DFT results

DFT (r2SCAN) gives Ni replacing Ga (Ni_Ga) in Cr2GaC MAX phase (1 of 8 replaced) a substitutional energy of 0.69 eV.
HISS gives a neutral Sn vacancy (site 1 of 2) in Sn4PtS10 (P-3m1) (45-atom cell) a calculated electronic gap between occupied and empty levels of 0.923 eV.
DFT (r2SCAN) gives In2AlAs3 (Cmc21) a formation enthalpy of -0.46 eV per atom.
HSEsol predicts that MgCu4P2 (P42/mnm) has a DOS within ~0.4 eV of E_F of 0.094 states/eV per atom.